{"compound": "InGaZnO₄", "space_group": "P2/m", "system": "Li_{Zn}-V_{O} pair, no cation disorder, lowest-energy defect geometry at each charge", "method": "DFT-r2SCAN", "remark": "one charge would lose its carrier to a band; not checked against measurements", "transition level above valence band (+1/-1) [eV]": 1.88, "pressure coefficient of the transition level's height above the valence band (+1/-1) [meV/GPa]": -9, "pressure coefficient of the transition level's depth below the conduction band (+1/-1) [meV/GPa]": 29}
{"compound": "amorphous SiO2 with 4.1 Si-CH3 per nm²", "system": "surface Si atom (bonded to 3 O, and to F of the adsorbate; 1.6 Å below the adsorbate-free surface's top heavy atom) beside reacted NF3 (split into CH3F2N (with CH3 from the slab, with no bond to the surface) and F (on Si)), coverage 0.69 per nm²", "method": "PBEsol ΔSCF on r2SCAN+rVV10 geometries", "remark": "its lab check passed, but had no case like this; one small patch, and a learned potential made the glass; other products may be lower", "core-level Si 2p3/2 binding energy (from the vacuum level of the adsorbate-free surface, calibrated to one measured line) [eV]": 108.27, "core-level Si 2p3/2 binding-energy shift (relative to the substrate's own line) [eV]": 0.44}